Calculated properties

When orthorhombic TiPdSi in #22 is calculated with r2SCAN meta-GGA, the density of states within about 0.2 eV of the Fermi level is 0.736 states/eV per atom.
When tetragonal Fe2PtNi in #139 is calculated with DFT (PBE), the density of states within about 0.2 eV of the Fermi level is 0.597 states/eV per atom, the mean Fermi velocity is 4.442 10⁵ m/s, the spin polarisation near the Fermi level is -37.78 % and the largest spin moment on one atom is 2.753 μB.